We ran r²SCAN on Mo interstitial at the 30° Shockley partial dislocation in Si (#227) (Burgers vector 1/6⟨112⟩, line along ⟨110⟩, glide plane (111), core structure: glide set, with its core atoms paired along the line, one defect per 15.4 Å of line) and found that its nearest-neighbour distance of Mo in the bulk, charge state 0 is 2.44 Å, its q_Löwdin(Mo), bulk, defect charge 0 is 0.10 e and its defect-induced volume change upon relaxation in the bulk, charge 0 is 3.0 Å3.
We ran r²SCAN on interstitially incorporated Mo in amorphous Nb2O5 (q = 0, ensemble mean over amorphous models, lowest-energy site in each) (remark: this method missed its lab check; a learned potential made the glass) and found that its NN distance around Mo is 2.03 Å.
We ran r²SCAN on an extra Mo atom in hydrogenated amorphous silicon, with 10% H (charge +1, mean over cells' lowest sites) (remark: this method missed its lab check; a learned potential made the glass; charge or spin leaves the guest in some cells) and found that its NN distance around Mo is 2.04 Å.
When one extra Mo atom in phosphosilicate glass whose P:Si atomic ratio is 1:8 (q = +2, ensemble mean over amorphous models, lowest-energy site in each) is calculated with r²SCAN (remark: this method missed its lab check; the glass is a bond-switching model), the NN distance around Mo is 2.07 Å.
When interstitially incorporated Mo in amorphous GeO2 (q = +2, ensemble mean over amorphous models, lowest-energy site in each) is calculated with r²SCAN (remark: this method missed its lab check; a learned potential made the glass), the NN distance around Mo is 1.79 Å.
We ran r²SCAN on an extra Mo atom in amorphous Ga2O3 (charge +3, mean over cells' lowest sites) (remark: this method missed its lab check; a learned potential made the glass) and found that its NN distance around Mo is 2.04 Å.